First-principles data

At the PBEsol level, intermetallic Au5Ag in P-62m shows a ρph(300 K) in the ab plane of 3.249 μΩ cm, a phonon-limited resistivity along the c axis at 300 K of 3.416 μΩ cm, an electron-phonon coupling strength λ of 0.199 and an electronic MFP λe (T = 300 K) of 28.39 nm.

According to PBEsol, intermetallic BaAgGa6 in P4/mmm has a ρph(300 K) in the ab plane of 18.83 μΩ cm, a phonon-limited resistivity along the c axis at 300 K of 45.59 μΩ cm, an electron-phonon coupling strength λ of 0.489 and an electronic MFP λe (T = 300 K) of 7.798 nm.

According to r2SCAN, Y3LiAl3Ge2 in P-62m has a ρph(300 K) in the ab plane of 32.88 μΩ cm, a phonon-limited resistivity along the c axis at 300 K of 38.05 μΩ cm, an electron-phonon coupling strength λ of 0.339 and an electronic MFP λe (T = 300 K) of 7.309 nm.

According to r2SCAN, barium strontium rhodium germanide (BaSrRhGe) in R3m has a ρph(300 K) in the ab plane of 50.21 μΩ cm, a phonon-limited resistivity along the c axis at 300 K of 886.3 μΩ cm, an electron-phonon coupling strength λ of 0.623 and an electronic MFP λe (T = 300 K) of 2.760 nm.

At the PBEsol level, intermetallic Ti4Mo in R-3m shows a ρph(300 K) in the ab plane of 72.01 μΩ cm, a phonon-limited resistivity along the c axis at 300 K of 59.96 μΩ cm, an electron-phonon coupling strength λ of 0.943 and an electronic MFP λe (T = 300 K) of 2.364 nm. In experiments on Ti0.8Mo0.2 (alloy, Im-3m), the resistivity is 118 μΩ cm (298 K).

At the r2SCAN level, intermetallic NiAuIn4 in P4/mmm shows a ρph(300 K) in the ab plane of 6.177 μΩ cm, a phonon-limited resistivity along the c axis at 300 K of 7.780 μΩ cm, an electron-phonon coupling strength λ of 0.303 and an electronic MFP λe (T = 300 K) of 17.09 nm.

According to PBEsol, fcc iridium (+1.6% biaxial strain parallel to (111), zero out-of-plane strain) has a ρph(300 K) in the ab plane of 5.123 μΩ cm, a phonon-limited resistivity along the c axis at 300 K of 5.177 μΩ cm, an electron-phonon coupling strength λ of 0.440 and an electronic MFP λe (T = 300 K) of 7.842 nm. In experiments on unstrained Ir (Fm-3m), the electron–phonon coupling constant is 0.33 (by McMillan's formula, from Tc and Debye temperature, assuming mu* = 0.13). In experiments on unstrained Ir (fcc, Fm-3m), the resistivity is 5.3 μΩ cm (273 K).

At the r2SCAN level, intermetallic TaAgPtNi in I-4m2 shows a ρph(300 K) in the ab plane of 49.34 μΩ cm, a phonon-limited resistivity along the c axis at 300 K of 228.7 μΩ cm, an electron-phonon coupling strength λ of 0.722 and an electronic MFP λe (T = 300 K) of 2.733 nm.

According to PBEsol, intermetallic NiRu2 in P-3m1 (same cell size and shape as NiCu2) has a ρph(300 K) in the ab plane of 8.454 μΩ cm, a phonon-limited resistivity along the c axis at 300 K of 11.89 μΩ cm, an electron-phonon coupling strength λ of 0.596 and an electronic MFP λe (T = 300 K) of 4.934 nm.

According to r2SCAN, scandium monotelluride in P4/nmm has a ρph(300 K) in the ab plane of 58.58 μΩ cm, a phonon-limited resistivity along the c axis at 300 K of 577.6 μΩ cm, an electron-phonon coupling strength λ of 0.797 and an electronic MFP λe (T = 300 K) of 2.370 nm.

At the r2SCAN level, Ba4SnP in P4/mmm (remark: doubtful) shows a ρph(300 K) in the ab plane of 100.2 μΩ cm, a phonon-limited resistivity along the c axis at 300 K of 82.78 μΩ cm, an electron-phonon coupling strength λ of 0.238 and an electronic MFP λe (T = 300 K) of 5.082 nm.

At the PBEsol level, hafnium tungsten ruthenium carbide (HfWRuC) in P-6m2 (same cell size and shape as TiWRuC) shows a ρph(300 K) in the ab plane of 15.55 μΩ cm, a phonon-limited resistivity along the c axis at 300 K of 62.75 μΩ cm, an electron-phonon coupling strength λ of 0.395 and an electronic MFP λe (T = 300 K) of 5.974 nm.

According to PBEsol, platinum indium sulfide (Pt3In2S2) in R-3m (same cell size and shape as Rh3In2S2) has a ρph(300 K) in the ab plane of 58.16 μΩ cm, a phonon-limited resistivity along the c axis at 300 K of 51.82 μΩ cm, an electron-phonon coupling strength λ of 0.364 and an electronic MFP λe (T = 300 K) of 5.189 nm.

At the PBEsol level, LaCuP in P63/mmc (on the lattice of LaRhP) shows a ρph(300 K) in the ab plane of 45.32 μΩ cm, a phonon-limited resistivity along the c axis at 300 K of 104.5 μΩ cm, an electron-phonon coupling strength λ of 0.498 and an electronic MFP λe (T = 300 K) of 2.702 nm.

According to r2SCAN, intermetallic AuAg2Zn in P4/mmm (same cell size and shape as AuCu2Zn) has a ρph(300 K) in the ab plane of 2.978 μΩ cm, a phonon-limited resistivity along the c axis at 300 K of 3.728 μΩ cm, an electron-phonon coupling strength λ of 0.207 and an electronic MFP λe (T = 300 K) of 27.80 nm.

At the r2SCAN level, intermetallic SrZn in R-3m shows a ρph(300 K) in the ab plane of 29.31 μΩ cm, a phonon-limited resistivity along the c axis at 300 K of 30.73 μΩ cm, an electron-phonon coupling strength λ of 0.423 and an electronic MFP λe (T = 300 K) of 6.657 nm.

At the r2SCAN level, Zr2InAl in P4/mmm shows a ρph(300 K) in the ab plane of 15.54 μΩ cm, a phonon-limited resistivity along the c axis at 300 K of 61.73 μΩ cm, an electron-phonon coupling strength λ of 0.394 and an electronic MFP λe (T = 300 K) of 6.920 nm.

At the r2SCAN level, vanadium molybdenum nitride (V3MoN4) in P-6m2 shows a ρph(300 K) in the ab plane of 11.97 μΩ cm, a phonon-limited resistivity along the c axis at 300 K of 8.744 μΩ cm, an electron-phonon coupling strength λ of 0.133 and an electronic MFP λe (T = 300 K) of 16.70 nm.

At the r2SCAN level, niobium tungsten carbide (NbWC) in P3m1 shows a ρph(300 K) in the ab plane of 13.44 μΩ cm, a phonon-limited resistivity along the c axis at 300 K of 10.34 μΩ cm, an electron-phonon coupling strength λ of 0.375 and an electronic MFP λe (T = 300 K) of 9.159 nm.

At the PBEsol level, T′-lanthanum copper oxide shows a ρph(300 K) in the ab plane of 18.15 μΩ cm, a phonon-limited resistivity along the c axis at 300 K of 19810 μΩ cm, an electron-phonon coupling strength λ of 0.173 and an electronic MFP λe (T = 300 K) of 14.61 nm.

According to PBEsol, Ru2Co in P-62m has a ρph(300 K) in the ab plane of 31.37 μΩ cm, a phonon-limited resistivity along the c axis at 300 K of 17.80 μΩ cm, an electron-phonon coupling strength λ of 0.568 and an electronic MFP λe (T = 300 K) of 3.787 nm.

At the r2SCAN level, intermetallic LaCuGa2Al in I-4m2 (same cell size and shape as LaAgGa2Al) shows a ρph(300 K) in the ab plane of 21.57 μΩ cm, a phonon-limited resistivity along the c axis at 300 K of 37.72 μΩ cm, an electron-phonon coupling strength λ of 0.375 and an electronic MFP λe (T = 300 K) of 9.094 nm.

According to r2SCAN, rock-salt ZrN in Fm-3m (+2.4% uniaxial strain along [001], other dimensions held) has a ρph(300 K) in the ab plane of 15.22 μΩ cm, a phonon-limited resistivity along the c axis at 300 K of 19.88 μΩ cm, an electron-phonon coupling strength λ of 0.920 and an electronic MFP λe (T = 300 K) of 4.235 nm. Experimentally, unstrained ZrN (Fm-3m) has an electron–phonon coupling constant of 0.67. Experimentally, unstrained ZrN (NaCl type, Fm-3m) has a resistivity of 13.6 μΩ cm (298 K). Experimentally, unstrained ZrN (rock-salt, Fm-3m) has a resistivity of 13.6 μΩ cm (bulk, approximate).

According to r2SCAN, intermetallic MgPt6Ga in P4/mmm has a ρph(300 K) in the ab plane of 22.43 μΩ cm, a phonon-limited resistivity along the c axis at 300 K of 24.16 μΩ cm, an electron-phonon coupling strength λ of 0.546 and an electronic MFP λe (T = 300 K) of 4.724 nm.